CrRhTiO6 (space group P4_2nm) by r2SCAN+U -> volume 10.2 Å³ per atom
Hf2Co (space group Pnma) by r2SCAN meta-GGA -> volume 17.9 Å³ per atom